Computed values

crystal  symmetry  case  theory  result
β-tellurium monoiodide  -  -  revTPSS  m_e* 0.31 m_0
NbTaN(001)  P2₁/m, no. 11  10.8 Å thin film  GGA-PBEsol  DOS near E_F (about ±0.2 eV) 0.722 states/eV per atom